Crystal	Space group	System	Theory	Remark	Specific surface energy [J/m2]	experimental value
L12 FeNi3(111) slab	No. 221	4.0 Å slab	r²SCAN	doubtful: it includes the strain energy of another functional's geometry	2.3	-
YScO3(11-20) slab	No. 156	3.5 Å slab	GGA-PBEsol	doubtful: it includes the strain energy of another functional's geometry	1.2	-
AlB2N3(100) slab	No. 44	4.1 Å slab	GGA-PBE	-	2.0	-
antifluorite K2O(110) slab	-	11.2 Å slab	GGA-PBE	doubtful: it includes the strain energy of another functional's geometry	0.3	-
β-Co(110) slab	-	9.8 Å slab	MACE-MPA-0 (machine-learned potential)	-	2.6	Co (Fm-3m): mean surface energy 2.282 J/m² (high temperature, near melting point)
V	Im-3m	(110) surface, 8.4 Å film	r²SCAN	doubtful: it includes the strain energy of another functional's geometry	2.6	V (bcc, Im-3m): mean surface energy 2.5 J/m²
TiO2-II(001) slab	No. 60	9.8 Å slab	SevenNet-l3i5 (machine-learned potential)	-	0.9	TiO2 (rutile, P42/mnm): mean surface energy 2.2 J/m² (calorimetry)
LuS	P63/mmc	(10-10) surface, 12.5 Å film	r²SCAN	-	1.0	-
LiTaO3(010) slab	No. 63	3.8 Å slab	GGA-PBEsol	-	3.2	-
orthorhombic PtSi(100) slab	-	5.6 Å slab	optB88-vdW	doubtful: it includes the strain energy of another functional's geometry	1.6	-
delafossite PdCoO2(11-20) slab	-	4.2 Å slab	DFT-LDA	doubtful: it includes the strain energy of another functional's geometry	2.0	-
Na2Se3(110) slab	No. 36	11.6 Å slab	PET-MAD-S 1.6 (machine-learned potential)	-	0.2	-
scheelite-type ThGeO4(001) slab	-	11.5 Å slab	DFT-LDA	doubtful: it includes the strain energy of another functional's geometry	1.2	-
zinc-blende GaP(110) slab	No. 216	3.9 Å slab	SevenNet-0 (machine-learned potential)	-	0.6	surface energy 1.9 J/m² (zinc-blende, (110) face)
ordered ZnS0.4Te0.6(11-20) slab	No. 160	6.1 Å slab	GGA-PBEsol	-	0.3	-
rhombohedral MoB2(11-20) slab	-	6.0 Å slab	GGA-PBEsol	-	3.3	-
ThCr2Si2-type LaPd2As2(100) slab	-	6.4 Å slab	r2SCAN+SOC	doubtful: it includes the strain energy of another functional's geometry	1.1	-
IrCoGeSi(001) slab	No. 4	9.6 Å slab	GGA-PBE	-	1.3	-
Sr2CuO3(010) slab	No. 71	7.8 Å slab	PET-OMat-S (machine-learned potential)	-	0.9	-
ZrTiNbN3(010) slab	No. 44	4.4 Å slab	PET-OMAD-S (machine-learned potential)	-	1.3	-
La2CdSi(010) slab	No. 38	9.1 Å slab	PBE+D3(BJ)	doubtful: it includes the strain energy of another functional's geometry	1.2	-
ZnTe	F-43m	(110) surface, 15.0 Å film	PET-MAD-S 1.6 (machine-learned potential)	-	0.4	surface energy 0.56 J/m² ((110) face, fracture energy, fracture experiments)
YF3(010) slab	No. 62	6.9 Å slab	SevenNet-l3i5+D3(BJ) (machine-learned potential)	-	0.7	-
Na3Cl2Br(110) slab	No. 139	5.7 Å slab	PET-OMat-S (machine-learned potential)	-	0.1	-
FeCo2(11-20) slab	No. 164	4.9 Å slab	GGA-PBEsol	-	2.8	-
NiPt(11-20) slab	No. 166	8.0 Å slab	SevenNet-0 (machine-learned potential)	-	2.0	-
vacancy-ordered double perovskite K2PtBr6(111) slab	-	6.1 Å slab	GGA-PBE	-	0.0	-
Sn2Sb2SeTe4(010) slab	No. 8	9.1 Å slab	r²SCAN	doubtful: it includes the strain energy of another functional's geometry	0.2	-
C54 TiGe2(100) slab	-	6.3 Å slab	PET-OMat-S (machine-learned potential)	-	1.5	-
ZrTa2C3(10-10) slab	No. 164	5.5 Å slab	vdW-DF-cx	doubtful: it includes the strain energy of another functional's geometry	4.3	-
MoMn(100) slab	No. 65	6.2 Å slab	GGA-PBE	-	2.5	-
PbGe	F-43m	(110) surface, 13.7 Å film	PET-OMat-S (machine-learned potential)	-	0.5	-